Computed values

1. Ni3Sn-type Ti3In, -0.5% [1-100] uniaxial strain: GGA-PBEsol volume per atom 17.4 Å³ per atom
2. cubic VFeCoGa (F-43m), -0.8% [001] uniaxial strain: WC net spin moment 0.24 μB/atom
3. LuLiSn2 (P4/nmm): HSE06 hybrid DFT ΔEf -0.45 eV atom⁻¹
4. rhombohedral ScCd3AlO6 (R3m), fixed ScZn3AlO6 cell: r2SCAN meta-GGA theoretical Eg^dir 1.423 eV
5. orthorhombic RuWO4 (Cmmm): GGA-PBEsol ΔEf -1.60 eV atom⁻¹
6. Nb6AgHg3 (Amm2): HSE06 hybrid DFT volume per atom 18.7 Å³ per atom
7. orthorhombic InB3N3P (Amm2): vdW-DF3-opt2 volume per atom 14.5 Å³ per atom
8. trigonal ScCsSe2O8 (P-3m1): HSE06 hybrid DFT (remark: doubtful) orientationally averaged effective hole mass (harmonic average) 2.812 mₑ